LaY3Al8 (#156) by r²SCAN => mean imaginary dielectric constant ε₂ due to interband transitions at wavelengths of 800 to 2500 nm 39
Ca2AlO3Br (#129) by HSE06 => calculated Eg 5.8 eV
Nb4GeB2P (P-6m2) by r²SCAN => maximum ρλ over the transport axes 26.6 ×10⁻¹⁶ Ω m²
MgPd2In3 (#63) by r²SCAN => G-modulus 39.7 GPa, Young modulus 101 GPa, Poisson coefficient 0.27, volumetric mass density 7.76 g/cm³, bulk modulus of elasticity 72.1 GPa, universal anisotropic index 0.37
Sr4O(SeO3)Se2 (#6) by r²SCAN => nearest-neighbour bond length d(O–Se) 1.71 Å, nearest-neighbour bond length d(Sr–O) 2.32 Å, nearest-neighbour bond length d(Sr–Se) 3.23 Å
K2NaPbF6 (#14) by r²SCAN => net magnetization 0.0 μ_B/atom
SrLaAuIn (F-43m) by r²SCAN => 450 nm reflectance 51 %, 550 nm reflectance 65 %, 633 nm reflectance 59 %, 650 nm reflectance 59 %
Pb2Bi2NiTi3O12 (#1) by r2SCAN+U => largest spin magnetic moment in an atom-centered sphere 1.67 μB